{"compound": "Si₁₋ₓGeₓ (x = 0.875)/AlₓGa₁₋ₓAs (x = 0.75) heterojunction on a (110) GaAs substrate", "method": "HSE06 + spin-orbit coupling", "remark": "this method failed a lab check: barrier for electrons", "conduction band step from Si₀.₁₂₅Ge₀.₈₇₅ to Al₀.₇₅Ga₀.₂₅As [eV]": 0.173}
{"compound": "GaN/InₓAl₁₋ₓN (x = 0.125) heterojunction on a (101̄0) In₀.₁₂₅Al₀.₈₇₅N substrate", "method": "HSE06 + spin-orbit coupling", "conduction band step from GaN to In₀.₁₂₅Al₀.₈₇₅N [eV]": 0.502, "calculated energy gap of GaN [eV]": 3.36, "calculated energy gap of In₀.₁₂₅Al₀.₈₇₅N [eV]": 4.41}